First-principles data

According to r²SCAN, one N atom replacing one O atom in amorphous In-Zn oxide (In:Zn atomic ratio 1:5) (O site originally coordinated by two Zn (2.00, 2.11 Å) and two In (2.15, 2.21 Å), Fermi level at the CBM, relative to ½N2 and ½O2) (remark: a learned potential made the glass; not checked against measurements, and a related check on crystals missed; a single hole may be bound too weakly; one site in one model) has an energy required to form the defect in charge state 0 of 4.67 eV.
At the ωB97M-V/C-PCM//B3LYP-D4 level, Si-H oxidation of Si(OH)F2-H by CH3COOOH(aq) (multistep oxidation in 1 M etchant with 3 extra explicit solvent waters) (remark: this method missed its lab check; probably too high, as this functional overestimates saddles with a long O-O bond) shows an activation free energy at 25 °C (largest rise from the reactants or any earlier minimum) of 88.9 kJ mol⁻¹ and a log₁₀(k_TST/s⁻¹) per bond (25 °C, [etchant] = 1 M) of -2.8.
According to r²SCAN+rVV10, an m-Hf0.5Zr0.5O2 (-111) slab in vacuum (P21/c, 8 cation layers) (Hf planes alternating with Zr planes, no capping or adsorbates) (remark: not checked against measurements) has a tensile surface stress along the 6.73 Å in-plane lattice vector (compression negative) of 3.78 N/m, a surface stress f⊥ (perpendicular to the 6.73 Å cell edge, positive for tension) of 2.27 N/m and an absolute in-plane shear surface stress parallel to the 6.73 Å cell edge of 0.13 N/m.
According to r²SCAN, an O atom (bonded to 3 In and 1 Zn; 2.93 Å from the defect) at an O vacancy (charge 0; the missing O was bonded to 3 In; nearest metals In at 1.4 Å, In at 2.1 Å, In at 2.4 Å, In at 3.3 Å and In at 3.3 Å) in amorphous oxide of In and Zn in the atomic ratio 2:1 (remark: such values missed their lab check; a learned potential made the glass) has a C_Q (e²qQ/h) of ¹⁷O of -2.49 MHz and a quadrupolar asymmetry of 0.73.
According to CCSD(T)//ωB97X-D3(BJ), the gas-phase dissociative electron attachment e⁻ + SiMe2(nPr) → SiMe(nPr) + CH3⁻ (remark: not checked against measurements) has a 0 K thermochemical threshold energy of 2.58 eV.
According to r²SCAN+rVV10, one molecule of CH4 on freestanding holey graphene with one carbon hexagon removed and the 6 C atoms bordering the hole exchanged for O has a zero-point contribution to the permeation TS energy with respect to the isolated gas-phase species of 0.103 eV.
According to r²SCAN, Co_Ni at the Σ5(310)[001] STGB in NiAl (CsCl structure) (1.29 solute atoms/nm²) (remark: the solute's site lies off the boundary plane) has a shortest Co–Al interatomic distance of 2.41 Å, a shortest Co–Ni interatomic distance of 2.78 Å and a grain boundary expansion relative to the clean boundary, measured along the boundary normal of 0.00 Å.
At the rev-vdW-DF2 level, adsorbed TiCl4 on bare Ir(111) (molecularly adsorbed at 0.98 per nm²) (remark: the same calculation in r2SCAN+rVV10 missed its lab check) shows an adsorption energy (negative if bound) of -1.91 eV.
At the r²SCAN + SOC level, Ni2CuSn (Fm-3m) (r2SCAN structure) (remark: the lattice has imaginary phonons at 295 K in one or more functionals) shows a Sharvin conductance per unit area through the (001) plane of 1.06 ×10¹⁵ S/m², a Sharvin conductance per unit area through the (110) plane of 1.04 ×10¹⁵ S/m² and a Sharvin conductance per unit area through the (111) plane of 1.07 ×10¹⁵ S/m².
According to r²SCAN, C54 TiSi2(001) with 3.8 Cl atoms per nm², deposited at random and annealed (mean of 2 samples, 157 Å² surface cell, with a the shortest axis and c the longest) (remark: not checked against measurements; the bare face reconstructs in this cell; the samples are probably one ordered structure) has a k∥-conserving fraction of electron reflection of 0.75 and an electron band-switching probability on reflection of 0.31.
According to r²SCAN-D4//ωB97X-D3(BJ), the gas-phase dissociation ZnEt(NEt2) → ZnEt + NEt2 (remark: not checked against measurements) has a bond dissociation energy at 0 K of 2.82 eV.
At the r²SCAN level, C_O–N_O in beta-gallium sesquioxide (C2/m) (charge -1, on the O site with 3 Ga at 1.84 to 1.94 Å, atom: N with 1 C at 1.56 Å and 3 Ga at 1.92 to 2.00 Å, part of the defect) shows a N Bader charge q (ground state) of -1.35 e.